Simulation summary

AuCrSnTe5 [P2/m, No. 10] by r2SCAN+rVV10 -> largest site-resolved magnetic moment 3.16 μ_B, magnetic polarization J 0.00 T, spin polarization ratio at the Fermi energy (absolute value) 0.00 %, energy of the lowest non-ferromagnetic order relative to the ferromagnetic state -36 meV per magnetic atom
SrFeVO5 [C2/c] by r2SCAN+U -> largest site-resolved magnetic moment 3.80 μ_B, magnetic polarization J 0.00 T, energy of the lowest non-ferromagnetic order relative to the ferromagnetic state -164.5 meV per magnetic atom
BaFe4O7 [P6_3/m, No. 176] by r2SCAN+U -> largest site-resolved magnetic moment 3.95 μ_B, magnetic polarization J 0.00 T, energy of the lowest non-ferromagnetic order relative to the ferromagnetic state -280.7 meV per magnetic atom
FeRh11Bi36 [P-3, No. 147] by r2SCAN+rVV10 (remark: the magnetic order is undecided) -> largest site-resolved magnetic moment 1.94 μ_B, magnetic polarization J 0.01 T, spin polarization ratio at the Fermi energy (absolute value) 21 %, energy of the lowest non-ferromagnetic order relative to the ferromagnetic state -1 meV per magnetic atom
Sc2Sn [I4/mmm] by r2SCAN -> largest site-resolved magnetic moment 0.29 μ_B, magnetic polarization J 0.11 T, spin polarization ratio at the Fermi energy (absolute value) 57 %, energy of the lowest non-ferromagnetic order relative to the ferromagnetic state 4 meV per magnetic atom
W2MoO7 [P-1, No. 2] by r2SCAN+U+rVV10 (remark: the magnetic order is undecided) -> largest site-resolved magnetic moment 1.69 μ_B, magnetic polarization J 0.00 T, energy of the lowest non-ferromagnetic order relative to the ferromagnetic state -10 meV per magnetic atom
Ca2TiF6 [I4/mmm, No. 139] by r2SCAN+U (remark: the magnetic order is undecided) -> largest site-resolved magnetic moment 1.50 μ_B, magnetic polarization J 0.20 T, energy of the lowest non-ferromagnetic order relative to the ferromagnetic state 0.0 meV per magnetic atom
Mn3In5O12 [P-6m2, No. 187] by r2SCAN -> largest site-resolved magnetic moment 3.15 μ_B, magnetic polarization J 0.00 T, energy of the lowest non-ferromagnetic order relative to the ferromagnetic state -40 meV per magnetic atom